gamma-TiAl (P4/mmm) was studied in WC, where its electronic DOS in a window of about ±0.2 eV centered on the Fermi energy equals 0.925 states/eV per atom, its average electron speed at the Fermi level equals 3.621 10⁵ m/s, its shear modulus (VRH average) equals 70.20 GPa, its Hill Young's modulus E$_H$ equals 176.2 GPa, its c$_{11}$ equals 204.4 GPa and its c$_{12}$ equals 61.92 GPa. When TiAl (γ, P4/mmm) is measured, the shear modulus is 70.1 GPa and the Young's modulus is 170 GPa (298 K, approximate).